Calculated properties

DFT (r2SCAN) gives InGaSeTe (P4mm) (remark: doubtful: the k-mesh, or the interpolation on it, may be too coarse) a density of states within about 0.2 eV of the Fermi level of 0.391 states/eV per atom.
DFT (LDA) gives RbC₈ (No. 191) a volume of 12.9 Å³ per atom.